At the LDA level, hP12-tungsten diboride shows a density of states within about 0.4 eV of the Fermi level of 0.266 states/eV per atom.

At the SCAN level, In6TaVO8 (space group Pmm2) shows a hole mass (harmonic mean over directions) of 0.543 m_e.